{"compound": "amorphous mixed oxide of indium, gallium and zinc in the atomic proportions 4:1:1", "system": "O atom (neighbours In at 2.12 Å (which has 6 O), In at 2.15 Å (4 O), In at 2.22 Å (6 O), In at 2.33 Å (5 O); 2.38 Å from the defect) at an O vacancy (charge 0; the missing O was bonded to 4 In; nearest metals In at 1.6 Å, In at 1.9 Å, In at 2.0 Å, In at 2.7 Å and In at 3.6 Å)", "method": "HSE06 ΔSCF on r2SCAN geometries", "remark": "not checked against measurements; a learned potential made the glass", "O 1s chemical shift in binding energy, referenced to the average of all O sites in the defect-free film [eV]": -0.05}